1. Nb2Co2AlBi (space group No. 122): r2SCAN mean atomic volume 17 Å³/atom
2. MgFeCrO4 (space group No. 91): r2SCAN+U mean atomic volume 10 Å³/atom
3. Bi2S2BrCl (space group No. 25): r2SCAN+rVV10 mean atomic volume 29 Å³/atom
4. Rb2SmTmO4 (space group No. 10): r2SCAN mean atomic volume 17 Å³/atom
5. Pt3AgZn6 (space group P21/m): r2SCAN mean atomic volume 14 Å³/atom
6. CaMg2Cu2Si2 (space group No. 166): r2SCAN mean atomic volume 18 Å³/atom
7. CsCuTiSe3 (space group No. 11): r2SCAN+rVV10 mean atomic volume 25 Å³/atom
8. CaThCl6 (space group No. 148): r2SCAN+rVV10 mean atomic volume 29 Å³/atom